the gas-phase ion-pair formation e⁻ + Hf(OMe)2 → Hf(OMe)⁺ + OCH3⁻ + e⁻ / CCSD(T)//ωB97X-D3(BJ) (remark: not checked against measurements; spin-contaminated) / thermodynamic energy threshold E_thr at 0 K: 9.87 eV
the gas-phase dissociative ionization e⁻ + As(SH)3 → As(SH)2 + SH⁺ + 2 e⁻ / ωB97M-V//ωB97X-D3(BJ) (remark: not checked against measurements) / thermodynamic energy threshold E_thr at 0 K: 12.82 eV
IrCl2⁺ + Cl + 2e⁻ channel in electron ionization of gaseous IrCl3 / ωB97M-V//ωB97X-D3(BJ) (remark: not checked against measurements) / thermodynamic energy threshold E_thr at 0 K: 12.41 eV
WO(NH2)2⁺ + O + 2e⁻ channel in electron ionization of gaseous WO2(NH2)2 / B2GP-PLYP-D3(BJ)//ωB97X-D3(BJ) (remark: not checked against measurements) / thermodynamic energy threshold E_thr at 0 K: 14.37 eV